{"compound": "Mg2SnGeAs4", "space_group": "I-4", "method": "GGA-PBEsol", "remark": "doubtful", "direction-averaged optical dielectric constant": 12.17, "zero-frequency electronic refractive index (directional average)": 3.489}
{"compound": "LiCuGa2Se2S2", "space_group": "C2", "method": "GGA-PBEsol", "remark": "doubtful", "direction-averaged optical dielectric constant": 7.562, "zero-frequency electronic refractive index (directional average)": 2.750}